When MnMgI4 (R-3m, #166) is calculated with r²SCAN+U+rVV10, the effective mass of electrons in the (001) plane is 0.80 m_0. When Cr2AuS4 (Fd-3m, #227) is calculated with r2SCAN, the L* is 65, the a* (CIELAB colour) is -2, the CIE b* is -2 and the C*ab is 2. When CdRhKH6 (P312, #149) is calculated with r²SCAN shifted to the HSE06 gap, the RI at 589 nm (polarization ⊥ c) is 2.03 and the refractive index nc at 589 nm is 1.83. We ran r2SCAN on Ga6Mg23 (Fm-3m, #225) and found that its atomic volume is 22.0 Å^3/atom. We ran r²SCAN with spin–orbit coupling on Ag2TeI4 (I4/m, #87) and found that its magnitude of the valence-band spin splitting is 0.00 meV, its VB spin-splitting coefficient α is 0.00 eV Å, its conduction-band spin splitting Δc is 0.00 meV and its conduction band spin splitting parameter αc is 0.00 eV Å. When IrCo3 (P-6m2, #187) is calculated with r2SCAN, the unscreened plasma energy of the conduction electrons is 6.28 eV, the unscreened plasma energy (minimum over polarisation directions) is 5.52 eV, the lowest-energy plasmon is 23.72 eV, the −ε1/ε2 at 633 nm is 0.28, the solar absorptance of an opaque sample is 31 % and the visible transmittance T_vis at a film thickness of 10 nm is 12 %. We ran r2SCAN on Rh19Ca5P12 (P-62m, #189) and found that its Bader volume averaged over Ca sites is 12.0 Å³, its Bader volume averaged over Rh sites is 16.0 Å³ and its Bader volume averaged over P sites is 14.4 Å³. When PtV8Ta3 (R3m, #160) is calculated with r2SCAN, the Fermi-level DOS including spin-orbit effects is 0.87 per eV per atom and the binding energy per atom relative to free atoms (SOC included) is 5.58 eV/atom. We ran r2SCAN on PtVTa2 (Ama2, #40) and found that its average Ta Bader charge is 0.72 e, its average V Bader charge is 0.79 e and its average Pt Bader charge is -2.22 e. When CdSrBaAs2 (Cmc2_1, #36) is calculated with r²SCAN+rVV10, the Sr quadrupolar coupling constant CQ (absolute value) is 21.8 MHz, the frequency of the uppermost Sr NQR line is 3.62 MHz, the main component Vzz of the EFG tensor at Cd is 4.82 ×10²¹ V/m² and the ηQ(Cd) is 0.99. When Ir2Ca2Sb (C2/c, #15) is calculated with r2SCAN, the Bader volume averaged over Ca sites is 13.7 Å³, the Bader volume averaged over Ir sites is 28.1 Å³ and the Bader volume averaged over Sb sites is 26.7 Å³. We ran r2SCAN on Zn2AuRu (P4/mmm, #123) and found that its average Ru Bader charge is -0.37 e, its average Au Bader charge is -0.56 e and its average Zn Bader charge is 0.47 e. When CuN2H6Br (C2/c, #15) is calculated with r²SCAN+rVV10 shifted to the HSE06 gap, the n∞ is 1.77, the ion-clamped dielectric constant is 3.12, the 589 nm refractive index is 1.81, the birefringence in the long-wavelength limit is 0.171, the birefringence (λ = 589 nm) is 0.205 and the Abbe number Vd is 26. When Au9Sr2Ba (R-3m, #166) is calculated with r2SCAN, the L* is 82, the a* (CIELAB colour) is 6, the CIE b* is 14 and the C*ab is 15. When ZnY2As (Amm2, #38) is calculated with r2SCAN, the second-order elastic constant C44 is 48.8 GPa, the second-order elastic constant C55 is 45.8 GPa and the second-order elastic constant C66 is 83.7 GPa. When Mn2Pt9Bi (P4/mmm) is calculated with r2SCAN, the average Mn Bader charge is 1.13 e, the average Pt Bader charge is -0.37 e and the average Bi Bader charge is 1.04 e. When Ag4Ni2La3 (C2/m, #12) is calculated with r2SCAN, the reflectivity at 450 nm is 54 %, the reflectivity at 550 nm is 54 %, the reflectivity at 633 nm is 57 % and the reflectivity at 650 nm is 58 %. When BaSnGe (P3m1) is calculated with r2SCAN, the bulk/shear modulus ratio is 1.59, the longitudinal sound velocity vL is 3.67 km/s, the transverse sound velocity is 2.15 km/s, the average speed of sound is 2.38 km/s, the characteristic Debye temperature Θ is 223 K and the minimum lattice thermal conductivity is 0.44 W m⁻¹ K⁻¹. When CoCuLaBaO5 (P4mm, #99) is calculated with r²SCAN+U, the conduction-band effective mass is 0.99 m_0. We ran r²SCAN+rVV10 on Sn3Y8Te4S (R-3m, #166) and found that its unscreened plasma energy of the conduction electrons is 3.25 eV, its unscreened plasma energy (minimum over polarisation directions) is 3.18 eV, its lowest-energy plasmon is 15.18 eV, its solar absorptance of an opaque sample is 62 %, its visible transmittance T_vis at a film thickness of 10 nm is 41 % and its spectral width of the indefinite-permittivity range is 0.00 eV. When Sn2Ba5Te2 (Cmce, #64) is calculated with r²SCAN+rVV10 shifted to the HSE06 gap, the n∞ is 3.27, the ion-clamped dielectric constant is 10.7, the 589 nm refractive index is 3.47, the birefringence in the long-wavelength limit is 0.249, the birefringence (λ = 589 nm) is 0.236 and the threshold energy for direct absorption of 1 per micrometer is 0.85 eV. When Pt3Mg2Sr (P6/mmm, #191) is calculated with r2SCAN, the second-order elastic constant C11 is 171 GPa, the second-order elastic constant C12 is 61.7 GPa, the second-order elastic constant C13 is 70.8 GPa, the second-order elastic constant C33 is 193 GPa and the second-order elastic constant C44 is 44.3 GPa. We ran r2SCAN on NiBaAs (P2_13, #198) and found that its Bader volume averaged over Ba sites is 26.5 Å³, its Bader volume averaged over Ni sites is 17.3 Å³ and its Bader volume averaged over As sites is 26.0 Å³. When BiYTe (I4/mmm, #139) is calculated with r²SCAN+rVV10, the shortest Bi–Bi distance is 3.08 Å and the first-neighbor distance r(Y–Te) is 3.16 Å. When Mg2RhPd (Fm-3m) is calculated with r2SCAN, the ε2^inter(0.5 eV) is 14, the ε2^inter(0.75 eV) is 18, the ε2^inter(1 eV) is 24, the ε2^inter(1.25 eV) is 28, the ε2^inter(1.5 eV) is 25 and the ε2^inter(2 eV) is 16. We ran r²SCAN+U+rVV10 on Fe2LaBr8 (Cm, #8) and found that its effective hole mass along the crystallographic c axis is 10 m_0 and its m*h,b is 16 m_0. We ran r2SCAN on BiRh4La2Sb3 (P-4m2, #115) and found that its magnetic moment per atom is 0.09 μ_B/atom. We ran r2SCAN on Zn11AgY (C2/m, #12) (remark: metallic, and in good metals electrons carry most of the heat) and found that its bulk/shear modulus ratio is 1.82, its longitudinal sound velocity vL is 4.67 km/s, its transverse sound velocity is 2.63 km/s, its average speed of sound is 2.93 km/s, its characteristic Debye temperature Θ is 350 K and its minimum lattice thermal conductivity is 0.89 W m⁻¹ K⁻¹. We ran r2SCAN on ordered Sr0.5Ca0.5S3 (C2, #5) and found that its atomic volume is 23.8 Å^3/atom. We ran r²SCAN+rVV10 on TiTl2I4Cl2 (C2/m, #12) and found that its formation energy is -1.08 eV/atom. When CdPoI6 (C2/m, #12) is calculated with r²SCAN+rVV10, the Bader volume averaged over Cd sites is 18.6 Å³, the Bader volume averaged over Po sites is 23.9 Å³ and the Bader volume averaged over I sites is 48.0 Å³. We ran r2SCAN on Pt3Cu3Se8 (R-3m, #166) and found that its first-neighbor distance r(Cu–Se) is 2.33 Å and its first-neighbor distance r(Pt–Se) is 2.52 Å.